| compound | symmetry | case | functional | remark | result |
|---|---|---|---|---|---|
| In<sub>2</sub>BaTeSe<sub>3</sub> | C2, no. 5 | under biaxial strain of -3% in the (100) plane, other dimensions fixed | GGA-PBEsol | - | lowest optical phonon at the zone centre (negative if imaginary) 24.94 cm⁻¹; mean electronic relative permittivity 8.071; long-wavelength refractive index (mean over directions) 2.841 |
| Pb<sub>3</sub>CdSe<sub>3</sub>Te | R3m, no. 160 | - | SevenNet-l3i5 (machine-learned potential) | - | lowest optical phonon at the zone centre (negative if imaginary) 27.81 cm⁻¹ |
| ordered GaP<sub>0.75</sub>Sb<sub>0.25</sub> | Amm2, no. 38 | - | r²SCAN | - | lowest optical phonon at the zone centre (negative if imaginary) 53.35 cm⁻¹ |
| Hf2Ge | I4/mcm | -3% biaxial strain in the (001) plane | rev-vdW-DF2 | - | lowest optical phonon at the zone centre (negative if imaginary) 100.2 cm⁻¹ |
| MgBaO<sub>2</sub> | P3<sub>1</sub>21, no. 152 | - | HSE | - | lowest optical phonon at the zone centre (negative if imaginary) 81.75 cm⁻¹ |
| Ge3TiO8 | Pmmm | - | GGA-PBEsol | - | lowest optical phonon at the zone centre (negative if imaginary) 109.2 cm⁻¹; mean lattice thermal conductivity at 300 K 23.12 W/(m K); mean lattice thermal conductivity at 300 K with a single isotope of each element 23.77 W/(m K) |
| VBaO<sub>2</sub> | R-3m, no. 166 | - | CHGNet 0.3.0 (machine-learned potential) | not the ground state | lowest optical phonon at the zone centre (negative if imaginary) 91.60 cm⁻¹ |
| CdSnTe<sub>2</sub> | P3m1, no. 156 | constrained to the SnZnTe<sub>2</sub> lattice | r2SCAN+rVV10 | - | lowest optical phonon at the zone centre (negative if imaginary) 13.53 cm⁻¹ |
| Rh<sub>4</sub>FeGe<sub>3</sub> | P4/mmm, no. 123 | - | PET-OMat-S (machine-learned potential) | - | lowest optical phonon at the zone centre (negative if imaginary) 29.88 cm⁻¹ |
| VY<sub>2</sub>AsO<sub>8</sub> | I-4m2, no. 119 | - | r²SCAN | - | lowest optical phonon at the zone centre (negative if imaginary) 91.14 cm⁻¹; mean lattice thermal conductivity at 300 K 9.462 W/(m K); lattice thermal conductivity across the c axis at 300 K 8.221 W/(m K); lattice thermal conductivity along the c axis at 300 K 11.95 W/(m K); mean lattice thermal conductivity at 300 K with a single isotope of each element 9.472 W/(m K) |
| AuAgBa<sub>2</sub>O<sub>4</sub> | C2/m, no. 12 | strained +3.38% in shear between [100] and [001] | PBE0+SOC | - | lowest optical phonon at the zone centre (negative if imaginary) 45.78 cm⁻¹ |
| NiAs-type NbS | P63/mmc | +3% biaxial strain in the (10-10) plane, other dimensions held | HSE | - | lowest optical phonon at the zone centre (negative if imaginary) 125.0 cm⁻¹ |
| W<sub>5</sub>Mo<sub>4</sub> | P-3m1, no. 164 | strained +4.5% in shear between [1-100] and [0001] | CHGNet 0.3.0 (machine-learned potential) | - | lowest optical phonon at the zone centre (negative if imaginary) 59.11 cm⁻¹ |
| Pb<sub>2</sub>O<sub>3</sub> | P2<sub>1</sub>/c, no. 14 | under 4 GPa pressure | GGA-PBEsol | - | lowest optical phonon at the zone centre (negative if imaginary) 45.07 cm⁻¹ |
| CoFe<sub>2</sub> | Cmmm, no. 65 | - | r²SCAN | - | lowest optical phonon at the zone centre (negative if imaginary) 154.4 cm⁻¹ |
| MoTaSi<sub>2</sub>P<sub>2</sub> | P4mm, no. 99 | - | PET-OMAD-S (machine-learned potential) | - | lowest optical phonon at the zone centre (negative if imaginary) 130.6 cm⁻¹ |
| Ga<sub>3</sub>NPSb | P3m1, no. 156 | - | GGA-PBEsol | - | lowest optical phonon at the zone centre (negative if imaginary) 44.34 cm⁻¹; electron-phonon coupling constant λ 0.664; electrons' mean free path at 300 K 5.014 nm |
| Mg2Hg5Te7 | R3m | - | r²SCAN | - | lowest optical phonon at the zone centre (negative if imaginary) 13.36 cm⁻¹; mean lattice thermal conductivity at 300 K 1.067 W/(m K); lattice thermal conductivity across the c axis at 300 K 1.208 W/(m K); lattice thermal conductivity along the c axis at 300 K 0.783 W/(m K); mean lattice thermal conductivity at 300 K with a single isotope of each element 1.076 W/(m K) |
| W<sub>2</sub>HfC<sub>2</sub> | R-3m, no. 166 | - | PET-MAD-S 1.6 (machine-learned potential) | - | lowest optical phonon at the zone centre (negative if imaginary) 77.40 cm⁻¹ |
| FeB | P-6m2, no. 187 | biaxial ε<sub>∥</sub> = +2.25%, (11-20) plane | PET-OMAD-S (machine-learned potential) | - | lowest optical phonon at the zone centre (negative if imaginary) 519.7 cm⁻¹ |
| HfBa<sub>6</sub>O<sub>8</sub> | Fm-3m, no. 225 | under 2 GPa pressure | GGA-PBEsol | - | lowest optical phonon at the zone centre (negative if imaginary) 22.79 cm⁻¹; mean electronic relative permittivity 4.005; long-wavelength refractive index (mean over directions) 2.001; birefringence (extraordinary less ordinary index) 0.000 |
| Al<sub>3</sub>AuZr<sub>2</sub> | R-3m, no. 166 | - | GGA-PBEsol | - | lowest optical phonon at the zone centre (negative if imaginary) 93.66 cm⁻¹; resistivity from phonons at 300 K (in the basal plane) 52.11 μΩ cm; resistivity from phonons at 300 K (along c) 42.48 μΩ cm; electron-phonon coupling constant λ 0.254; electrons' mean free path at 300 K 5.063 nm |
| ordered MoSi<sub>0.75</sub>Ge<sub>0.25</sub> | C2/m, no. 12 | - | GGA-PBEsol | doubtful: it relaxed to a cell whose proportions differ from the given one's by over 8% | lowest optical phonon at the zone centre (negative if imaginary) 115.0 cm⁻¹ |
| BeMgGe<sub>2</sub>P<sub>4</sub> | I-4, no. 82 | under biaxial strain of +2% in the (110) plane, other dimensions fixed | HSE | - | lowest optical phonon at the zone centre (negative if imaginary) 130.0 cm⁻¹ |
| AlWMoTi | P4mm, no. 99 | - | PET-OMat-S (machine-learned potential) | - | lowest optical phonon at the zone centre (negative if imaginary) 170.9 cm⁻¹ |
| Al<sub>2</sub>Hg | Fm-3m, no. 225 | - | DFT-LDA | - | lowest optical phonon at the zone centre (negative if imaginary) 206.4 cm⁻¹ |
| HfZrMo2 | Fm-3m | - | SevenNet-0 (machine-learned potential) | - | lowest optical phonon at the zone centre (negative if imaginary) 45.91 cm⁻¹ |
| half-Heusler BiRhZr | - | - | r²SCAN | - | lowest optical phonon at the zone centre (negative if imaginary) 158.7 cm⁻¹; mean lattice thermal conductivity at 300 K 12.95 W/(m K); mean lattice thermal conductivity at 300 K with a single isotope of each element 13.11 W/(m K) |
| Mg<sub>3</sub>Ni<sub>2</sub>Rh | P4/mmm, no. 123 | - | r²SCAN | - | lowest optical phonon at the zone centre (negative if imaginary) 120.1 cm⁻¹ |
| Ga<sub>2</sub>ZrLuLa | I-4m2, no. 119 | under 4 GPa pressure | HSE | - | lowest optical phonon at the zone centre (negative if imaginary) 89.12 cm⁻¹ |
| NiAs-type ScTe | - | - | DFT-LDA | - | lowest optical phonon at the zone centre (negative if imaginary) 123.8 cm⁻¹ |
| SrNiAuCd | R3m | +4.5% biaxial strain in the (11-20) plane, other dimensions held | GGA-PBEsol | - | lowest optical phonon at the zone centre (negative if imaginary) 55.39 cm⁻¹ |